Formula	Symmetry	Theory	Remark	Result
CaAs2O6	C2/m	r²SCAN	-	B0 32 GPa
In3GaSbPAs2	Cm	HSE06	doubtful: it includes the strain energy of another functional's geometry	ΔE_mix vs. Cm In3GaP2As2 and Cm In3GaSb2As2 31.13 meV per atom